{"formula": "hexagonal Si1 Sn3 Zr5", "sg": "P63/mcm", "xc": "DFT (r2SCAN)", "C11 [GPa]": 230, "C12 [GPa]": 71.5, "C13 [GPa]": 59.1, "C33 [GPa]": 213, "C44 [GPa]": 77.7}
{"formula": "monoclinic As1 Cu5 Pd4", "sg": "C2/m", "xc": "DFT (r2SCAN)", "mean Bader charge on palladium atoms [e]": -0.26, "mean Bader charge on copper atoms [e]": 0.19, "mean Bader charge on arsenic atoms [e]": 0.07}
{"formula": "Ba4AsOTe", "sg": "Cmcm", "xc": "r2SCAN+rVV10", "absorption cross section per particle volume (C_abs/V) for a small sphere immersed in water, 400 to 700 nm [μm²/μm³]": 8.6, "absorption cross section per particle volume (C_abs/V) for a small sphere immersed in water, 700 to 1350 nm [μm²/μm³]": 12}
{"formula": "orthorhombic Hg1 La1 Rb1 Te3", "sg": "Cmcm", "xc": "r2SCAN+rVV10", "me* [m0]": 0.26}
{"formula": "cubic O19 Os6 Pb4", "sg": "I23", "xc": "hybrid DFT (HSE06)", "calculated direct band gap [eV]": 0.99}
{"formula": "orthorhombic Ca1 Cu1 Si3 Y1", "sg": "Fmmm", "xc": "DFT (r2SCAN)", "unscreened Drude ħω_p [eV]": 3.48, "smallest principal value of unscreened ħω_p [eV]": 2.61, "energy of the lowest plasmon mode [eV]": 14.94, "αs (opaque sample) [%]": 53, "fraction of daylight transmitted by a 10-nm-thick film [%]": 27, "energy width ΔE of the hyperbolic window [eV]": 0.00}
{"formula": "LiNiInF6", "sg": "P42nm", "xc": "r2SCAN+U", "paramagnetic Curie temperature θp [K]": -1.8}
{"formula": "monoclinic Bi1 Ca3 P1", "sg": "C2/m", "xc": "r2SCAN+rVV10", "effective hole mass along a direction tilted 2° from the normal to the b–c plane [m0]": 0.15, "hole band mass in a direction inclined at 2° to [001] [m0]": 0.57, "b-axis hole effective mass [m0]": 0.79}